Simulation summary

Sc2AsPO8 (space group Amm2) / r²SCAN / elastic Debye temperature 565.7 K
Rb2K2CdP2 (space group R-3m), Sr substituting for Rb, 1 in 8 / r²SCAN / substitution energy -0.3 eV
intermetallic Pd2Cu7Sn3 (space group #44) / BLYP (remark: doubtful: it includes the strain energy of another functional's geometry) / formation energy 0.1 eV per atom
ordered SnS0.5Se0.5Te (space group #12), neutral Se(Sn) center (next to 2 S, 2 Se and 2 Te), cell size N_atoms = 36 / DFT-LDA / density of states within about 0.4 eV of the Fermi level 0.309 states/eV per atom
CaMo2O6 (calcium molybdenum oxide) (space group #12) / r²SCAN / volume 15 Å³ per atom
AuGaSe2 (gold gallium selenide) (space group #33), (010) surface plane, d_slab = 4.3 Å / DFT-LDA / calculated smallest direct gap 1.788 eV
La8GeSe4S3 (space group #166) / GGA-PBEsol / density of states within about 0.4 eV of the Fermi level 0.501 states/eV per atom
2H-WTe2, sheet, 2-layer slab / r²SCAN / electron affinity 3.7 eV
AgCuSnTe3 (silver copper tin telluride) (space group #11), (010) surface plane, d_slab = 4.3 Å / HISS / calculated smallest direct gap 0.720 eV
intermetallic Rh2Ga5 (space group #15) / r²SCAN / density of states within about 0.4 eV of the Fermi level 0.215 states/eV per atom
intermetallic CoCu2Al4 (space group #8) / HSE (remark: doubtful: it includes the strain energy of another functional's geometry) / formation energy -0.1 eV per atom
VRe2O8 (space group P-3m1) / vdW-DF2 / formation energy -2.1 eV per atom
intermetallic RuAl2 (space group #139), Be(Al) center, on 1 of 18 sublattice sites / r2SCAN+rVV10 / substitution energy 0.9 eV
HfTa2MoC3 (hafnium tantalum molybdenum carbide) (space group #160), Ti(Ta) center (site 1 of 2), on 1 of 8 sublattice sites / r2SCAN+SOC / density of states within about 0.4 eV of the Fermi level 0.291 states/eV per atom
Li2Ta3N5 (lithium tantalum nitride) (space group #12), Nb(Ta) center (site 2 of 3), 5.56% Nb substitution / HSEsol / density of states within about 0.4 eV of the Fermi level 0.090 states/eV per atom
intermetallic Ti4VIr3 (100) surface (space group #139), d_slab = 6.5 Å / GGA-PBEsol / calculated band gap 0.0 eV